{"formula": "the gas-phase silylation In(CH3)3 + SiH4 → In(SiH3)(CH3)2 + CH4", "xc": "transition-state theory with Eckart tunneling on CCSD(T)//ωB97X-D3(BJ)", "remark": "not checked against measurements; its basis overbinds saddles with such heavy atoms, so the barrier is probably too low", "log10 of the high-pressure-limit rate constant (cm³ molecule⁻¹ s⁻¹) at 100 °C": -33.3, "log10 of the high-pressure-limit rate constant (cm³ molecule⁻¹ s⁻¹) at 200 °C": -29.2, "log10 of the high-pressure-limit rate constant (cm³ molecule⁻¹ s⁻¹) at 300 °C": -26.4, "log10 of the high-pressure-limit rate constant (cm³ molecule⁻¹ s⁻¹) at 400 °C": -24.4}
{"formula": "reaction cyclo[C(C(C)(CH2))CHCHC(CO)CHCH]* → cyclo[C(CC)CHCHC(CO)CHCH]* + CH2* on Ru(10-11)", "xc": "rev-vdW-DF2", "carbon–carbon distance in the transition structure (bond being broken) [Å]": 2.04, "rigid-slab imaginary frequency at the first-order saddle point, given as a positive number [cm⁻¹]": 430, "net atomic Bader charges summed over the adsorbate in the transition state [e]": -1.92, "ΔE_ZPE‡ for the forward reaction [eV]": -0.13}